1. perovskite InCrO3(001) surface, 5.2 Å film: DFT-PBEsol (remark: not the ground state) maximum local spin moment 2.291 Bohr magnetons
2. C16N8H48BrCl3 (P1): DFT-r2SCAN calculated bandgap energy 5.50 eV